First-principles data

Crystal	Symmetry	System	measured	Method	Shear modulus G [GPa]	Young's modulus E [GPa]
As$_2$CuO$_6$	C2/m	-	-	DFT-r2SCAN	57	152
AgBi$_3$Y$_5$	P6$_3$/mcm	-	-	DFT-r2SCAN	31	80
B$_3$BaNaO$_9$Tl$_2$	R3	-	-	DFT-r2SCAN	36	96
MoRe$_2$Ti	Fm$\bar{3}$m	-	-	DFT-r2SCAN	147	377
1T-GeTe2	P-3m1	-	-	r2SCAN+D4	9	24
Ta2IrAl3	P4/mmm	-	-	DFT-r2SCAN	97	248
AcS	Fm-3m	-	-	r2SCAN+rVV10	39	100
Ge$_3$Sr$_5$	P4/ncc	-	-	DFT-r2SCAN	23	55
Pd2Ta5Mo2N6	R3m	-	-	r2SCAN+rVV10	121	320
BC2N	Cm	-	BC2N (cubic (c-BC2N)): shear modulus = 238 GPa (polycrystal, nanostructure, nanocrystalline, Brillouin scattering)	DFT-r2SCAN	101	242
AgCu$_2$S$_2$TaTe$_2$	I$\bar{4}$m2	-	-	DFT-r2SCAN	19	48
Cu$_4$InY	F$\bar{4}$3m	no spin	-	DFT-r2SCAN	57.3	147
AuV2O6	P-1	-	-	r2SCAN+U	15	38
BaSi4O9	Ama2	-	-	DFT-r2SCAN	35	85
Pd$_9$Si$_2$	Pnma	-	-	DFT-r2SCAN	40	112
MoIn31Sn16SbTe15	P1	-	-	r2SCAN+rVV10	17	44
GeO$_6$Ta$_2$	C2/c	-	-	DFT-PBEsol	71	179
Li$_3$Ni$_2$O$_6$Sb	Fddd	-	-	r2SCAN+U	77	192
B$_2$C$_2$Ca	I4/mcm	-	-	r2SCAN+rVV10	105	254
LaN$_3$TiYb	C2/c	-	-	DFT-r2SCAN	55	142
CsLa3Pd2Te3	P-3m1	-	-	r2SCAN+rVV10	15	40
Al$_4$Ga$_2$O$_9$	P3c1	-	-	DFT-r2SCAN	141	356
BiLuO$_4$	P4/nbm	-	-	r2SCAN+rVV10	29	82
Fe$_{24}$TiZn$_7$	Cm	-	-	DFT-r2SCAN	51	138